Simulation summary

Compound  Symmetry  Method  Result
rock salt lanthanum monoxide  Fm-3m  DFT-r2SCAN  volume 17.1 Å³ per atom
TcMn2C  Pnma  DFT-r2SCAN  density 8.18 g/cm³; energy above competing phases 86 meV/atom; cohesive energy 5.08 eV/atom; states at Fermi level 0.44 per eV per atom
Fe2GeO5  C2/c  DFT-r2SCAN  magnetic moment 0.00 μB per atom
β-tellurium trioxide  -  DFT-r2SCAN  bulk modulus 112 GPa
lithium nickel oxide (LiNiO2)  C2/c  r²SCAN+U  lead of the best altermagnetic order over the best other -10.2 meV per magnetic atom
TeSO  P-1  r²SCAN+rVV10  formation energy -0.52 eV per atom
LiRaCl3  Pnma  r²SCAN0  calculated least direct gap 7.70 eV; density 4.50 g/cm³; energy above competing phases 12 meV/atom
LaSc3O6  P21/c  DFT-r2SCAN  volume 12.9 Å³ per atom